Calculated properties

vdW-DF3-opt2 gives HfRh in P4/mmm (using the TiRh cell parameters) a density of states N(E) averaged over approximately EF ± 0.2 eV of 0.834 states/eV per atom and an average vF of 5.251 10⁵ m/s.

r²SCAN predicts that Mg2Y3Sn in P-3m1 (under biaxial strain of +2.4% in the (0001) plane) has a density of states N(E) averaged over approximately EF ± 0.2 eV of 0.620 states/eV per atom, a ΔE vs. the undeformed cell of 12.43 meV per atom and a half-trace of the in-plane stress tensor (compression negative) of 3.019 GPa.

LDA predicts that PuSbTe in P4/nmm has a density of states N(E) averaged over approximately EF ± 0.2 eV of 2.212 states/eV per atom, a spin polarization near the Fermi level of 88.72 % and a maximum spin magnetic moment on a single atom of 4.805 Bohr magnetons.

sX-LDA gives TiMo2TaSi4 in Pmm2 (remark: doubtful) a density of states N(E) averaged over approximately EF ± 0.2 eV of 0.311 states/eV per atom.

HSE06 predicts that MnOBr in Pmmn has a density of states N(E) averaged over approximately EF ± 0.2 eV of 0.159 states/eV per atom, a spin polarization near the Fermi level of 100 % and a maximum spin magnetic moment on a single atom of 3.627 Bohr magnetons.

r2SCAN-L predicts that InBi in P4/nmm (-1% [110] uniaxial strain) (remark: doubtful: the k-mesh, or the interpolation on it, may be too coarse) has a density of states N(E) averaged over approximately EF ± 0.2 eV of 0.264 states/eV per atom and an average vF of 6.031 10⁵ m/s.

BLYP predicts that Cs2Lu2Bi2S in I4/mmm (+2.4% uniaxial strain along [100], other dimensions held) has a density of states N(E) averaged over approximately EF ± 0.2 eV of 0.286 states/eV per atom.

GGA-PBEsol gives Ti2Pd4Ni2B in I4/mmm a density of states N(E) averaged over approximately EF ± 0.2 eV of 1.471 states/eV per atom, a spin polarization near the Fermi level of 40.67 % and a maximum spin magnetic moment on a single atom of 0.665 Bohr magnetons.

LDA gives ZnSnSeTe in Amm2 a density of states N(E) averaged over approximately EF ± 0.2 eV of 0.421 states/eV per atom and an average vF of 6.440 10⁵ m/s.

OFR2 predicts that EuAg2Si2 in I4/mmm has a density of states N(E) averaged over approximately EF ± 0.2 eV of 1.293 states/eV per atom, a spin polarization near the Fermi level of 78.71 % and a maximum spin magnetic moment on a single atom of 6.266 Bohr magnetons.

r²SCAN gives Sr2Au2Bi in P4/mbm a density of states N(E) averaged over approximately EF ± 0.2 eV of 0.486 states/eV per atom and an energy relative to the Cmmm phase of 71.12 meV per atom.

TM gives MoIr2Co in Ama2 a density of states N(E) averaged over approximately EF ± 0.2 eV of 0.635 states/eV per atom, a spin polarization near the Fermi level of 6.18 % and a maximum spin magnetic moment on a single atom of 1.108 Bohr magnetons.

GGA-PBEsol predicts that HgSnSTe in I-4m2 (using the PbSnSTe cell parameters) has a density of states N(E) averaged over approximately EF ± 0.2 eV of 0.323 states/eV per atom.

r²SCAN gives Ni2Ag3 in I4/mmm a density of states N(E) averaged over approximately EF ± 0.2 eV of 0.638 states/eV per atom, a spin polarization near the Fermi level of -57.14 %, a Hill-averaged shear modulus GH of 33.25 GPa, a Young's modulus E in the Hill approximation of 91.76 GPa, a maximum spin magnetic moment on a single atom of 0.666 Bohr magnetons and a Hill-averaged Poisson ratio of 0.380.

optPBE-vdW gives La3S4 in R-3m a density of states N(E) averaged over approximately EF ± 0.2 eV of 0.363 states/eV per atom.

PBEsol+SOC gives LaRuGe2 in P21/m a density of states N(E) averaged over approximately EF ± 0.2 eV of 0.408 states/eV per atom.